Calculated properties

YScTa2O8 (space group P2); r²SCAN (remark: doubtful); electron effective mass m* 1.87 m₀
(100)-oriented KLiZnS2 surface (space group I-4m2), 5.9 Å thick layer; GGA-PBEsol; ⟨d_NN⟩ 2.439 angstrom; geometric slab thickness excluding atomic radii 4.540 angstrom; minimum atomic pair distance r_min 2.206 angstrom
ScZnInO4 (space group R3m); GGA-PBEsol; lattice parameter along the a axis 3.395 angstrom; cell length c 26.38 angstrom; density 5.471 g/cm^3; ⟨d_NN⟩ 2.025 angstrom; minimum atomic pair distance r_min 1.960 angstrom
Sb2Se3 (space group Pnma), ultrathin sheet, 1 ML; DFT-LDA (remark: doubtful: it includes the strain energy of another functional's geometry); formation energy per atom -0.14 eV atom⁻¹
Y2OTe2 (space group P-6m2); SevenNet-0 (machine-learned potential); cell volume per atom 27.9 Å^3/atom
InGaPSb (space group R3m), (11-20) surface, 8.4 Å film; RPBE (remark: doubtful: it includes the strain energy of another functional's geometry); surface formation energy 0.12 J/m^2
(010)-oriented Al3BP4 surface (space group Cm), 9.3 Å thick layer; GGA-PBE; calculated E_g 1.48 eV
TiSiC2 (space group Cm), P substituting for C (site 3 of 10), 1 in 20; HSEsol; calculated maximum bandgap in the neighbourhood of the Fermi energy 0.668 eV; calculated energy of the lowest unoccupied state relative to the highest occupied state 0.632 eV; total spin moment per cell 1 μ_B; largest single-site spin moment (m_max) 0.113 μ_B